DFT results

According to TASK, rock-salt SrS in Fm-3m (at 1.5 GPa) has a hole mass (harmonic mean over directions) of 0.639 m_e. At the PBEsol level, rhombohedral TiBiFe2O6 in R3 (external pressure of 12 GPa) shows a density of states within about 0.2 eV of the Fermi level of 0.746 states/eV per atom and a largest spin moment on one atom of 3.415 μB. According to PBEsol, AgZn in Pm-3m (on the lattice of AgCd) has a mean distance to the nearest neighbour of 2.868 Å and a mean distance from the Zn site to its 8 nearest neighbours of 2.868 Å. At the PBE level, LaMn2Ge2 in I4/mmm (-4.5% biaxial strain in the (001) plane) shows a volume of 17.7 Å³/atom.